DFT results

When Fe6CoSi in #166 is calculated with r2SCAN with spin-orbit coupling in second variation, the r2SCAN m_orb at the site with the largest local moment is 0.040 μB.

We ran r2SCAN with spin-orbit coupling in second variation on Zr2MnFe3 in #166 and found that its r2SCAN m_orb at the site with the largest local moment is -0.006 μB.

We ran r2SCAN with spin-orbit coupling in second variation on half-Heusler TiFeSb and found that its r2SCAN m_orb at the site with the largest local moment is 0.050 μB.

We ran r2SCAN with spin-orbit coupling in second variation on Mn6FeZnN2 in #123 and found that its r2SCAN m_orb at the site with the largest local moment is 0.011 μB.

When FeCoAl2 in P4/mmm is calculated with r2SCAN with spin-orbit coupling in second variation, the r2SCAN m_orb at the site with the largest local moment is 0.048 μB.

We ran r2SCAN with spin-orbit coupling in second variation on Fe5Si2B in #140 and found that its r2SCAN m_orb at the site with the largest local moment is 0.054 μB.

We ran r2SCAN with spin-orbit coupling in second variation on Zr3Fe8Cu in #160 and found that its r2SCAN m_orb at the site with the largest local moment is 0.043 μB.

When Mn3Fe2Si3 in P63/mcm is calculated with r2SCAN with spin-orbit coupling in second variation, the r2SCAN m_orb at the site with the largest local moment is 0.012 μB.

When CrOF in #59 is calculated with r2SCAN with spin-orbit coupling in second variation, the r2SCAN m_orb at the site with the largest local moment is -0.025 μB.

We ran r2SCAN with spin-orbit coupling in second variation on MgZr3Fe8 in #160 and found that its r2SCAN m_orb at the site with the largest local moment is 0.037 μB.

We ran r2SCAN with spin-orbit coupling in second variation on YMnSi in #62 and found that its r2SCAN m_orb at the site with the largest local moment is 0.002 μB.

We ran r2SCAN with spin-orbit coupling in second variation on Fe4Al3 in #139 and found that its r2SCAN m_orb at the site with the largest local moment is 0.051 μB.

When Co2GaAl in #123 is calculated with r2SCAN with spin-orbit coupling in second variation, the r2SCAN m_orb at the site with the largest local moment is 0.022 μB.